[r2SCAN+rVV10] clean strained Si(001)-(2×1), ε∥ = +3.0%, reaction GeH4(g) → GeH3* + H* (dissociative adsorption) at the two atoms of one dimer (bare Si and bare Si), lateral cell area of 2.51 nm² (remark: not checked against measurements): adsorption energy before reaction (negative if bound) = -0.47 eV, reaction energy (from the separated reactants to the product) = -2.43 eV
[r2SCAN+rVV10] α-cristobalite SiO2(101) with 4.9 single silanols per nm², reaction O-SiH2(NHtBu)* + H2O → O-SiH2(OH)* + tBuNH2 (co-reactant's ligand exchange; following O-H* + SiH2(NHtBu)2 → O-SiH2(NHtBu)* + tBuNH2; the grafted Si is bonded to one O of the surface), 1.63 nm² cell (remark: not checked against measurements): adsorption energy before reaction (negative if bound) = -0.76 eV, reaction energy (from the separated reactants to the separated products) = -0.34 eV, reaction energy (from the separated reactants to the adsorbed products, before desorption) = -1.24 eV, desorption energy of the gaseous product = 0.89 eV